Simulation summary

r2SCAN predicts that cubic BP [No. 216] (tensile loading in the [100] direction, uniaxial stress state) has a separation of the boron–phosphorus neighbours most extended by the load at 12.5% applied tensile strain of 2.034 Å, a separation of the boron–phosphorus neighbours most extended by the load at 15% applied tensile strain of 2.051 Å, a separation of the boron–phosphorus neighbours most extended by the load at 17.5% applied tensile strain of 2.069 Å, a separation of the boron–phosphorus neighbours most extended by the load at 20% applied tensile strain of 2.089 Å, a separation of the boron–phosphorus neighbours most extended by the load at 22.5% applied tensile strain of 2.109 Å and a separation of the boron–phosphorus neighbours most extended by the load at 25% applied tensile strain of 2.130 Å.